{"formula": "OsO2", "sg": "P42/mnm", "case": "+5.4% shear strain between [110] and [001]", "xc": "HISS", "density of states within about 0.2 eV of the Fermi level [states/eV per atom]": 0.120}